La4Pt3 (R-3c); r²SCAN; ρ_ph(300 K) along the most conductive axis 166.66 μΩ cm
monoclinic Cu₅Li₂Zn₅ (No. 12); r²SCAN; ρ_ph(300 K) along the most conductive axis 5.09 μΩ cm
hexagonal BaMg₃Zn₂ (No. 191); r²SCAN; ρ_ph(300 K) along the most conductive axis 25.44 μΩ cm
cubic Laves phase CaPd₂; r²SCAN; ρ_ph(300 K) along the most conductive axis 20.26 μΩ cm
monoclinic Cd₇Li₅ (No. 12); r²SCAN; ρ_ph(300 K) along the most conductive axis 11.87 μΩ cm
hexagonal InPd₂Y (No. 194); r²SCAN; ρ_ph(300 K) along the most conductive axis 13.83 μΩ cm
Fe2IrGa (F-43m); GGA-PBEsol; ρ_ph(300 K) along the most conductive axis 9.16 μΩ cm; average phonon-limited current spin polarization 68 %; unsigned mean current spin polarisation with phonon scattering alone 68 %; phonon-limited current spin polarization P, maximized over direction 68 %
Y2Zr3Si4 (P21/c); r²SCAN; ρ_ph(300 K) along the most conductive axis 69.97 μΩ cm
orthorhombic As₃La₄Se (No. 65); r²SCAN; ρ_ph(300 K) along the most conductive axis 23.92 μΩ cm
tetragonal Mg₈Sc (No. 139); r²SCAN; ρ_ph(300 K) along the most conductive axis 9.16 μΩ cm
LaNiBN (P4/nmm); GGA-PBEsol; ρ_ph(300 K) along the most conductive axis 18.73 μΩ cm; resistivity anisotropy ρ_max/ρ_min 2.37; phonon-limited electrical resistivity at 77 K from the Ziman formula 2.66 μΩ cm; temperature coefficient of the phonon-limited resistivity at 300 K 0.418 % per K; electron momentum relaxation time at 300 K (Drude model) 9.6 fs; plasma frequency (PBEsol) 4.69 eV
Y3HgC (Imma); GGA-PBEsol; ρ_ph(300 K) along the most conductive axis 101.27 μΩ cm; resistivity anisotropy ρ_max/ρ_min 1.79; phonon-limited electrical resistivity at 77 K from the Ziman formula 24.31 μΩ cm; temperature coefficient of the phonon-limited resistivity at 300 K 0.362 % per K; electron momentum relaxation time at 300 K (Drude model) 6.9 fs; plasma frequency (PBEsol) 2.36 eV
rock-salt zirconium(IV) carbide (No. 225); GGA-PBEsol; ρ_ph(300 K) along the most conductive axis 16.07 μΩ cm; resistivity anisotropy ρ_max/ρ_min 1.00; phonon-limited electrical resistivity at 77 K from the Ziman formula 0.79 μΩ cm; temperature coefficient of the phonon-limited resistivity at 300 K 0.515 % per K; electron momentum relaxation time at 300 K (Drude model) 29.6 fs; plasma frequency (PBEsol) 3.21 eV
rhombohedral S₂ScY (No. 166); r²SCAN; ρ_ph(300 K) along the most conductive axis 29.42 μΩ cm
Ca2InN (Cmcm); GGA-PBEsol; ρ_ph(300 K) along the most conductive axis 51.13 μΩ cm; resistivity anisotropy ρ_max/ρ_min 42.90; phonon-limited electrical resistivity at 77 K from the Ziman formula 18.39 μΩ cm; temperature coefficient of the phonon-limited resistivity at 300 K 0.346 % per K; electron momentum relaxation time at 300 K (Drude model) 7.0 fs; plasma frequency (PBEsol) 2.90 eV
Fe5Ni4 (I4/mmm); GGA-PBEsol; ρ_ph(300 K) along the most conductive axis 3.29 μΩ cm; average phonon-limited current spin polarization 79 %; unsigned mean current spin polarisation with phonon scattering alone 79 %; phonon-limited current spin polarization P, maximized over direction 90 %
monoclinic La₂Rh₃Y₂ (No. 12), spin-orbit: if heavy; r²SCAN; ρ_ph(300 K) along the most conductive axis 42.34 μΩ cm; resistivity anisotropy ρ_max/ρ_min 1.68; ρ_ph(77 K) from Ziman's formula (r2SCAN, with any SOC correction) 12.58 μΩ cm; phonon-limited TCR at 300 K (r2SCAN, including any SOC correction) 0.341 % per K; electron Drude lifetime τ_D at T = 300 K from r2SCAN, with spin–orbit correction if any 8.6 fs; ħω_p (r2SCAN, incl. any SOC correction) 3.17 eV
rhombohedral C₄Nb₃Zr (No. 166); GGA-PBEsol; ρ_ph(300 K) along the most conductive axis 25.69 μΩ cm; resistivity anisotropy ρ_max/ρ_min 1.02; phonon-limited electrical resistivity at 77 K from the Ziman formula 2.54 μΩ cm; temperature coefficient of the phonon-limited resistivity at 300 K 0.434 % per K; electron momentum relaxation time at 300 K (Drude model) 6.0 fs; plasma frequency (PBEsol) 5.62 eV
palladium (Pd); GGA-PBEsol; ρ_ph(300 K) along the most conductive axis 8.03 μΩ cm; resistivity anisotropy ρ_max/ρ_min 1.00; phonon-limited electrical resistivity at 77 K from the Ziman formula 1.31 μΩ cm; temperature coefficient of the phonon-limited resistivity at 300 K 0.358 % per K; electron momentum relaxation time at 300 K (Drude model) 10.9 fs; plasma frequency (PBEsol) 7.49 eV; vs lab value: plasma energy = 6.5 eV (crystalline, Drude fit)
ScBC (P63/mmc); r²SCAN; ρ_ph(300 K) along the most conductive axis 6.19 μΩ cm
Zr2InN (P63/mmc); r²SCAN; ρ_ph(300 K) along the most conductive axis 30.47 μΩ cm
orthorhombic Co₆Fe₅Si (No. 71); GGA-PBEsol; ρ_ph(300 K) along the most conductive axis 4.96 μΩ cm; average phonon-limited current spin polarization 96 %; unsigned mean current spin polarisation with phonon scattering alone 96 %; phonon-limited current spin polarization P, maximized over direction 96 %
tetragonal Ba₅O₄ (No. 87); r²SCAN; ρ_ph(300 K) along the most conductive axis 27.10 μΩ cm
orthorhombic Cu₄Ga₄La₃ (No. 71); r²SCAN; ρ_ph(300 K) along the most conductive axis 64.74 μΩ cm